{"formula": "AlVCl4I2", "sg": "C2/m", "xc": "CAM-B3LYP", "net moment [μB per atom]": 0.25}
{"formula": "kotulskite (palladium monotelluride)", "sg": "P63/mmc", "xc": "r2SCAN", "lattice constant a [Å]": 4.184, "lattice constant c [Å]": 5.741, "density [g/cm³]": 8.930, "mean distance to the nearest neighbour [Å]": 2.810, "experimental value": "a = 4.14 Å (NiAs type), density 9.18 g/cm³ (kotulskite, nickeline type)"}
{"formula": "Ta4Pd", "sg": "I4/m", "xc": "PBEsol", "volume [Å³ per atom]": 17.1}
{"formula": "GaNbO4 (gallium niobate)", "sg": "P1", "case": "P1 order with 62% unlike pairs", "xc": "optB88-vdW", "remark": "doubtful: it includes the strain energy of another functional's geometry", "energy of formation [eV per atom]": -2.56}
{"formula": "Sc2MnAuC", "sg": "P4/mmm", "xc": "PET-OMat-S (machine-learned potential)", "remark": "not the ground state", "elastic constant C44 [GPa]": 60.33, "Poisson's ratio (Hill average)": 0.248, "longitudinal speed of sound in a polycrystal [km/s]": 5.297, "transverse speed of sound in a polycrystal [km/s]": 3.065, "elastic Debye temperature [K]": 405.9}
{"formula": "rock-salt scandium nitride", "case": "+0.75% biaxial strain in the (110) plane", "xc": "TPSS", "density of states within about 0.2 eV of the Fermi level [states/eV per atom]": 0.021}
{"formula": "Pd4CoNiIn6", "sg": "I4/mmm", "xc": "r2SCAN", "volume [Å³ per atom]": 16.8}
{"formula": "Ba2Ru2O7", "sg": "Fd-3m", "case": "on the lattice of Ca2Ru2O7", "xc": "LDA", "density of states within about 0.4 eV of the Fermi level [states/eV per atom]": 0.660}
{"formula": "V3Ag2", "sg": "I4/mmm", "case": "on the lattice of Ti3Ag2", "xc": "HISS", "computed band gap [eV]": 0.00}
{"formula": "AgVS2", "sg": "P63/mmc", "xc": "r2SCAN", "computed band gap [eV]": 0.00}
{"formula": "Ca2Pd3AgGa4", "sg": "P-4m2", "xc": "PBEsol", "energy of formation [eV per atom]": -0.62}
{"formula": "HfMn2Cu3", "sg": "P4/mmm", "xc": "HSE06", "remark": "doubtful", "energy of formation [eV per atom]": -0.02}